First-principles data

Compound, Space group, Method, Result
LuBaF5, C2/c, r²SCAN, net magnetization 0.00 μB/atom
VRhO4, P-42_1m, r²SCAN, V/N 10.1 A^3/atom
Be4KP3, P4/mmm, r2SCAN+rVV10, D_calc 2.25 g/cm^3; decomposition energy (negative if stable) -58 meV per atom; E_coh 3.86 eV per atom
WB6, Pm-3m, r²SCAN, theoretical band gap 0.00 eV
Fe2Cu2Ba4O9, C2, r²SCAN, V/N 16.2 A^3/atom
FeKF4, Pm, GGA-PBE, site magnetic moment (max.) 3.77 Bohr magnetons; saturation magnetization 0.21 T; energy advantage of parallel spin alignment over the best alternative arrangement -127 meV per magnetic atom
Ga4Rb2O7, P-1, r²SCAN, D_calc 4.46 g/cm^3; decomposition energy (negative if stable) 30 meV per atom; E_coh 4.49 eV per atom
GaBaSiH, P3m1, HSE06, ΔHf -0.48 eV per atom